Calculated properties

| Compound | Method | Remark | Lattice thermal conductivity at room temperature [W/m·K] |
|---|---|---|---|
| melt-quenched amorphous Co-Nb (20 at.% Nb, balance Co) | DFT-r2SCAN | a learned potential made the glass; this method failed its lab check | 0.87 |
| melt-quenched amorphous Co0.61Ni0.29Ta0.1 | DFT-r2SCAN | a learned potential made the glass; some cells are partly ordered; this method failed its lab check | 0.83 |
| glassy Mo0.44B0.4Co0.1W0.06 | DFT-r2SCAN | a learned potential made the glass; this method failed its lab check | 0.63 |
| melt-quenched amorphous Co0.81B0.14W0.05 | DFT-r2SCAN | a learned potential made the glass; this method failed its lab check | 0.86 |